compound & symmetry & theory & result \\
\hline
Fe$_{3}$NiH & Pm$\bar{3}$m & r²SCAN, with independent particles & extinction coefficient k of the film at 193 nm 1.31; real part of the film's complex refractive index at 193 nm 1.23 \\
YIr$_{2}$Ga$_{2}$ & P4/nmm & r²SCAN, with independent particles & extinction coefficient k of the film at 193 nm 1.84; real part of the film's complex refractive index at 193 nm 1.67; thickness for OD 3 at 193 nm 59 nm \\
SmThN$_{2}$ & R$\bar{3}$m & r²SCAN, with independent particles & extinction coefficient k of the film at 193 nm 1.44; real part of the film's complex refractive index at 193 nm 2.68; thickness for OD 3 at 193 nm 71 nm \\
antifluorite Rb2O & Fm-3m & r²SCAN with the gap of HSE06, with independent particles & extinction coefficient k of the film at 193 nm 0.28; real part of the film's complex refractive index at 193 nm 1.99 \\
Sb$_{3}$TeSe$_{2}$ & P$\bar{3}$m1 & r²SCAN+D4, with independent particles & extinction coefficient k of the film at 193 nm 1.49; real part of the film's complex refractive index at 193 nm 0.92 \\
Y$_{2}$Ga & Pnma & r²SCAN+rVV10, with independent particles & extinction coefficient k of the film at 193 nm 1.92; real part of the film's complex refractive index at 193 nm 1.45 \\
Zr4CuP & P4/mcc & r²SCAN, with independent particles & extinction coefficient k of the film at 193 nm 2.10; real part of the film's complex refractive index at 193 nm 1.68 \\
Fe2GeO4 & Fd-3m & r²SCAN+U with the gap of HSE06, with independent particles & extinction coefficient k of the film at 193 nm 0.62; real part of the film's complex refractive index at 193 nm 2.12 \\
Fe8Co2Ge & C2/m & r²SCAN, with independent particles & extinction coefficient k of the film at 193 nm 1.69; real part of the film's complex refractive index at 193 nm 1.43 \\
perovskite rubidium manganese trifluoride & Pm$\bar{3}$m & r²SCAN+rVV10 with the gap of HSE06, with independent particles & extinction coefficient k of the film at 193 nm 0.03; real part of the film's complex refractive index at 193 nm 1.70 \\
Sr2MgMoO6 & I4/m & r²SCAN+U with the gap of HSE06, with independent particles & extinction coefficient k of the film at 193 nm 0.82; real part of the film's complex refractive index at 193 nm 1.33 \\
iridium dioxide & Pa$\bar{3}$ & r²SCAN, with independent particles & extinction coefficient k of the film at 193 nm 1.86; real part of the film's complex refractive index at 193 nm 2.51 \\
Ti$_{3}$CBi & Cmcm & r²SCAN+rVV10, with independent particles & extinction coefficient k of the film at 193 nm 2.48; real part of the film's complex refractive index at 193 nm 1.49 \\
Mn$_{2}$Pd$_{5}$Sn & Pbam & r²SCAN+rVV10, with independent particles & extinction coefficient k of the film at 193 nm 1.72; real part of the film's complex refractive index at 193 nm 1.28 \\
La2Fe2Ni15 & R-3m & r²SCAN, with independent particles & extinction coefficient k of the film at 193 nm 1.96; real part of the film's complex refractive index at 193 nm 1.04; thickness for OD 3 at 193 nm 57 nm \\
G-type lanthanum pyrosilicate & - & r²SCAN with the gap of HSE06, with independent particles & extinction coefficient k of the film at 193 nm 0.00; real part of the film's complex refractive index at 193 nm 2.04 \\